Calculated properties

formula; symmetry; system; method; remark; result
Si(001)-(2×1):H with rebonded SB steps; -; reaction SiH3(g) + H* → SiH4(g) (abstraction by a radical) at a surface Si atom that is rebonded to a step, in-plane supercell area 4.73 nm²; rev-vdW-DF2//r2SCAN+rVV10; "r2SCAN+rVV10 missed its lab check on barriers; a barrierless path may exist"; "relative energy of the transition state (zero = separated reactants) -0.19 eV; backward barrier from the adsorbed products 0.58 eV"
O diffusion along the coincidence interface of Cu(001) with TiN(001); -; matched at 13:9 surface cells, rotated by 33.7°, TiN strained by 1.5% and 1.5%; DFT (r2SCAN); "this method missed its lab check; an idealized interface"; "activation energy for diffusion along [110] (including any defect formation energy) 1.18 eV; activation energy for diffusion along [1̄10] (including any defect formation energy) 1.18 eV; change in diffusion activation energy from bulk to boundary (direction of lowest activation energy) 0.58 eV; activation energy in the easiest direction minus the bulk value, plus the segregation energy -1.62 eV"
2H-MoS₂ (space group P63/mmc) with Te replacing 2.08% of the S atoms (7.7×10²⁰ cm⁻³); -; bulk layered compound, periodic impurities in the neutral charge state, lattice vectors from r2SCAN+rVV10 before doping, SOC off; r2SCAN on r2SCAN+rVV10 geometries; not checked against measurements; root-mean-square matrix element for electron scattering by dopants, multiplied by the cell volume, at wavevector transfer 1.32 Å⁻¹ and 0.00 eV from the band edge 53 eV Å³
a-In-Ga-O (cation ratio In:Ga = 1:5); -; O atom (bonded to 1 In and 2 Ga at 1.82 to 2.09 Å), quenched sample no. 6, free of defects; LAK on r2SCAN geometries; "such values missed their lab check; a learned potential made the glass"; NQCC C_Q for ¹⁷O 5.54 MHz
α-quartz SiO2; P3221; C on O's site next to interstitial Li, charge 0, spin 1/2, about C1 symmetry, nucleus: Si with 3 O at 1.60 to 1.66 Å and 1 C at 1.86 Å, part of the defect, 1.86 Å from the atom with the most spin; PBEsol on HSE06 geometries; -; spin density integrated over the atom's Voronoi cell 0.015 electrons
conversion of adsorbed Rh(CH₂CHCH₂)₃ and adsorbed oxygen into adsorbed Rh(CH₂CHCH₂)₂ and adsorbed CH₂CHCH₂O on Rh(111); -; -; rev-vdW-DF2; this method puts whole depositions too far uphill; ΔE_rxn (species adsorbed separately) -1.26 eV
F-terminated amorphous HfO₂ (6.7 F nm⁻²); -; "C atom (bonded to 3 H and N; one of 4 alike) of intact adsorbed SiMe2(NMe2)2, areal coverage of 0.84 per square nanometer"; r2SCAN ΔSCF on r2SCAN+rVV10 geometries; "its lab check passed, but had no case like this; one small patch, and a learned potential made the glass; the surface is metastable, as it has a lower form"; BE(C 1s) relative to E_vac of the surface prior to adsorption (single-line experimental calibration) 291.72 eV
MgZn₃Se₄; P4̄3m; magnesium-site boron, ordered alloy; hybrid DFT (HSE06); this method missed its lab check; "most positive stable charge 1 e; lowest charge state that is stable 0.00 e"
C_Ga near the interface of Al₂O₃-capped, cation-terminated In₀.₅Ga₀.₅As(001); -; depth 2.9 Å in In₀.₅Ga₀.₅As from interface 1, upper cation-terminated In₀.₅Ga₀.₅As(001)/Al₂O₃ interface; TASK; "one site in one model; shallow levels aren't counted; includes a wider rearrangement of the stack; the defect moves or rebonds away from this site"; "stable charge state at the VBM of In₀.₅Ga₀.₅As 1 e; lowest-energy charge state with the Fermi level at the In₀.₅Ga₀.₅As CBM 0.00 e"
amorphous InGaZnO4 of low density (5.24 g/cm³); -; "O atom (neighbours Ga at 1.82 Å (which has 4 O), Zn at 1.99 Å (3 O), In at 2.11 Å (5 O); 3.1 Å from the defect) at an O vacancy with one H 2.5 Å away (charge 0; as H on metal; the missing O was bonded to 1 Ga and 2 Zn; the metals nearest to the vacant site are Ga at 1.7 Å, Zn at 1.8 Å, Zn at 2.2 Å, Ga at 3.5 Å and Zn at 3.6 Å)"; DFT (r2SCAN); "not checked against measurements; a learned potential made the glass; this form is never the stable one in HSE06"; "¹⁷O a_iso -48.3 MHz; smallest-magnitude principal value of the ¹⁷O hyperfine tensor -39.1 MHz; intermediate-magnitude ¹⁷O A-tensor principal component -39.1 MHz; ¹⁷O hyperfine principal value (largest in magnitude) -66.7 MHz"
gaseous WSF; -; name: fluorosulfidotungsten; binary-encounter-Bethe (BEB) theory on G0W0 levels//ωB97X-D3(BJ); not checked against measurements; "peak total electron-impact ionisation cross-section 10.5 Å²; electron energy at which the ionization cross section peaks 70 eV"
ferroelectric orthorhombic (Pca2_1) Hf₀.₅Zr₀.₅O₂(001) sandwiched between short-circuited Si-terminated CoSi₂(001) electrodes; -; monodomain ordered-alloy film 16 cation layers thick, fluorite-type CoSi₂ strained into registry with it, atomically sharp interfaces, cubic fluorite taken as zero polarization; RPBE on r2SCAN+rVV10 geometries; "not checked against measurements; the electrode is strained by up to 5.1%"; electric field in the film perpendicular to the interfaces (positive in the polarisation direction) 0.0 MV/cm
monoclinic Ga₂O₃; -; gallium-site iron adjacent to the lithium interstitial, most favourable atomic arrangement for each defect charge; hybrid DFT (HSE06); "the pair may not be bound; the supercell may bias an open shell's anisotropy; not checked against measurements"; "defect level E(+2/+1) − Ev, hydrostatic strain with ΔV/V₀ = -1.5% 0.359 eV; defect level E(+2/+1) − Ev, hydrostatic strain with ΔV/V₀ = +1.5% 0.288 eV; (+2/+1) charge transition level above the VBM at -2% biaxial strain in the (001) plane 0.425 eV; (+2/+1) charge transition level above the VBM at +2% biaxial strain in the (001) plane 0.143 eV; CTL (+2/+1) referenced to the valence band edge at -1% strain, uniaxial loading along [100] 0.365 eV; CTL (+2/+1) referenced to the valence band edge at +1% strain, uniaxial loading along [100] 0.284 eV"
short-circuited TiN(111)/Hf₀.₅Zr₀.₅O₂(001)/TiN(111) capacitor with a polar Pca2_1 film and Ti-terminated electrodes; -; 8-cation-layer single-domain film, chemically ordered alloy, rock-salt TiN electrodes strained to match it, abrupt interfaces, polarization relative to cubic fluorite, F-enriched top interface (1/2 atom added per outermost cation), polarized toward the top electrode; PBEsol on r2SCAN+rVV10 geometries; "not checked against measurements; sensitive to spin; the reference film became distorted at an interface"; top-contact Schottky barrier for electrons minus that of the stoichiometric contact 0.36 eV
surface step NH₃* + F* ⟶ NH₂* + HF* on NiAl(100) terminated by Al; -; -; harmonic transition-state theory on r2SCAN+rVV10//rev-vdW-DF2; "the same calculation in rev-vdW-DF2 missed its lab check on barriers; a lower minimum lies just before the saddle; a reactant or product has no intact minimum"; "log10(kf/s⁻¹) at 200 °C, per site at unit coverages -7.6; log10(kf/s⁻¹) at 300 °C, per site at unit coverages -4.2; log10(kf/s⁻¹) at 400 °C, per site at unit coverages -1.8"
amorphous InGaZnO_x (In/Ga/Zn molar ratio 3/2/1); -; "O atom (bonded to 1 In and 2 Ga; to 2 In and 2 Ga without the defect; 3.04 Å from the defect) at an O vacancy holding one H (charge -1; as H on metal; the missing O was bonded to 1 In, 1 Ga and 1 Zn; nearest metals In at 1.7 Å, Ga at 1.8 Å, Ga at 2.7 Å, Ga at 3.1 Å and In at 3.7 Å)"; DFT (r2SCAN); "such values missed their lab check; a learned potential made the glass; metals trap two of the electrons, and in HSE06 such forms are almost never as stable as charge +1; includes a lasting rearrangement of the glass"; "NQCC C_Q for ¹⁷O 4.83 MHz; η (EFG) 0.38"
otherwise clean 2×1 surface of fully strained Si₀.₅Ge₀.₅(001) on Si, in-plane strain −2.0%; -; "reaction In(CH3)2* → InCH3* + CH3* (decomposition of an adsorbed fragment; the group's CH3 moves to a surface Si atom that is three or more bonds from its site, and its In atom bonds to a surface Si atom that is two bonds from its site) at the two atoms of one dimer (Si-In(CH3)2 and Si-CH3), in-plane supercell area 2.36 nm²"; RPBE//r2SCAN+rVV10; "r2SCAN+rVV10 missed its lab check on barriers; a state with two lone dangling bonds may have a lower, spin-polarized form; one random arrangement of the alloy"; "E_act, measured from the start of the reaction coordinate 0.22 eV; reverse activation energy 1.22 eV"
4H-SiC; P6₃mc; carbon-on-silicon antisite adjacent to carbon-site fluorine, hk configuration, Si(h) and C(k) sites, total magnetic moment 0 μ_B for q = +1 and 1 μ_B for q = 0; DD-r2SCAN; may be a broken-symmetry spin state; "(0/+1) defect level above the top of the valence band 2.14 eV; (0/+1) defect level below the bottom of the conduction band 1.36 eV"
bare WZ ZnO (101̄0) surface; -; "etch step *OH + *OH → *O + H2O(g) (H2O forming from OH and a neighbouring OH; once the site has reacted with 2 HF), A_cell = 1.34 nm²"; HSE06-D3(BJ)//r2SCAN+rVV10; "not checked against measurements; other bonds change too; the initial surface may have a lower form"; reaction energy (to the separated products, at the best site found) 1.58 eV
β-Si3N4(0001) with 6.0 NH2 and 6.0 NH per nm²; -; band of the scissor of NH2 bonded to Hf (2 modes per cell) at the reacting site after the step N-Hf(NH2)(NEtMe)2* + NH3 → N-Hf(NH2)2(NEtMe)* + HNEtMe (earlier: Hf(NEtMe)4 binds at N-H and loses NEtMe as HNEtMe, then NH3 replaces the grafted group's NEtMe with NH2, releasing HNEtMe), 1.5 nm² cell; r2SCAN+rVV10; "such values missed their lab check in r2SCAN+rVV10; the product may have lower forms"; "intensity-weighted band center in the harmonic approximation 1534 cm-1; harmonic frequency of the deuterated isotopologue (D replacing H) 1142 cm-1"
Ir(Me-amd)(CO)₂(g) + H(g) → Ir(CH₃NC(CH₂)NCH₃)(CO)₂(g) + H₂(g); -; Me-amd: N,N'-dimethylacetamidinate; ωB97M-V//ωB97X-D3(BJ); this method missed its lab check on activation energies; enthalpy barrier at 298 K with respect to the free reactants on the doublet potential energy surface 32.7 kJ/mol
cubic Y2O3; Ia-3; Ge on Y's site next to N on O's site, charge -2, C1 symmetry; HSE06 at r2SCAN's lattice; -; N-Ge bond distance at the defect site 1.843 Å
the aqueous cleavage of the Si-Ge bond of Si(OH)3-GeH3 (a cluster model of SiGe) by F⁻ with NH4⁺; -; 3 further explicit waters, etchant at 1 mol/L, its parts already together, associative path; PBE0-D3(BJ)/SMD//B3LYP-D4; this method missed its lab check; G_rel of the product complex (25 °C, reference: infinitely separated reactants) -67.5 kJ/mol
wurtzite AlN; P6₃mc; aluminum-site iron, charge +1, spin 2, about C3v symmetry, nucleus: N with 3 Al at 1.90 to 1.94 Å and 1 Fe at 1.91 Å, 1.91 Å from the atom with the most spin, mean of 3 alike; hybrid DFT (HSE06); -; atomic p spin population ρp (PAW sphere) 0.083 electrons
pristine (110) facet of rutile-phase GeO₂; -; "etch step *GeF3 + HF(g) → *GeF3-F + H (on 1 O) (HF splitting its H-F bond; once the site has reacted with 3 HF), A_cell = 1.07 nm²"; r2SCAN+rVV10; sensitive to the slab's thickness; "highest occupied orbital energy of the initial slab on the absolute vacuum scale -7.86 eV; pre-reaction lowest unoccupied energy level of the slab with respect to vacuum -5.61 eV; μ⊥(products adsorbed) − μ⊥(initial surface) per cell, positive toward the vacuum -0.04 e Å"
the reaction HMe-amd* → Me-amd* + H* on Ni/Si-terminated NiSi(010) (axes b < a < c); -; HMe-amd: N,N'-dimethylacetamidine, Me-amd: N,N'-dimethylacetamidinate; harmonic transition-state theory on rev-vdW-DF2; this method missed its lab check on barriers; "log10 of the forward rate constant in s⁻¹ at 200 °C 6.1; log10 of the forward rate constant in s⁻¹ at 300 °C 7.4; log10 of the forward rate constant in s⁻¹ at 400 °C 8.4; log10 of the backward rate constant in site⁻¹ s⁻¹ at 300 °C and unit coverages 1.7; log10 of the reactive sticking probability at 300 °C 0.0"
uncovered (0001) face of ruthenium; -; "C atom (bonded to 3 H and C; one of 3 alike) of intact adsorbed tBuOH, areal coverage of 0.99 per square nanometer"; r2SCAN ΔSCF on r2SCAN+rVV10 geometries; not checked against measurements; "core-level C 1s binding-energy shift (relative to C bonded to 3 H and C in gaseous tBuOH, after adding the adsorbate-free surface's work function) -0.82 eV; initial-state part of the C 1s shift (relative to C bonded to 3 H and C in gaseous tBuOH, after adding the adsorbate-free surface's work function) 1.51 eV; final-state (screening) part of the C 1s shift (relative to C bonded to 3 H and C in gaseous tBuOH, after adding the adsorbate-free surface's work function) -2.33 eV"
rock-salt MgO with 1 Cd for Mg in 16 formula units; -; stress-free, space group Im-3m; HSE06 on r2SCAN+rVV10 geometries; not checked against measurements; computed band-gap energy 5.75 eV
diamond-cubic Ge; Fd-3m; C on Ge's site next to interstitial F, at the measured lattice, charge -1, C2v symmetry, local vibrational mode: the 3rd highest of 3; DFT (PBEsol); the cell may be too small; ω_harm (64-site cell, 1 k-point) 468 cm-1
the gas-phase protolysis Rh(NH2)3F3 + NH3 → Rh(NH2)4F2 + HF; -; -; PBE0-D3(BJ)//ωB97X-D3(BJ); "the same calculation in ωB97M-V missed its lab check on transition metals' reaction enthalpies; spin-contaminated"; reaction enthalpy ΔHr (298 K) -12.6 kJ/mol
the aqueous cleavage of the Si-N bond of SiCl(OH)2-NHSiH3 (a cluster model of nitride with leftover Cl) by H2PO4⁻; -; 3 further explicit waters, etchant at 1 mol/L, associative path; r2SCAN-D4/SMD//B3LYP-D4; this method missed its lab check; "relative Gibbs energy of the pre-reactive complex (25 °C, separated reactants as zero) 1.5 kJ/mol; Gibbs free energy of the first transition state (Si-O bond formation) relative to the separated reactants at 25 °C 15.2 kJ/mol; relative free energy ΔG of the adduct IM1 at 25 °C (separated reactants taken as zero) 0.5 kJ/mol; ΔG‡(TS2, H transfer) measured from the separated reactants at 25 °C 17.1 kJ/mol; relative Gibbs energy of the adduct INT2 (25 °C, separated reactants as zero) -12.9 kJ/mol; ΔG‡ for Si-N bond cleavage via TS3 measured from the separated reactants at 25 °C 4.2 kJ/mol"
gaseous Nb(CF3)Cl4; -; name: tetrachloro(trifluoromethyl)niobium; G0W0@ωB97X-D3(BJ)//ωB97X-D3(BJ); not checked against measurements; "binding energy of occupied level 19 counted down from the HOMO, degenerate levels counted once 37.9 eV; binding energy of occupied level 20 counted down from the HOMO, degenerate levels counted once 40.4 eV"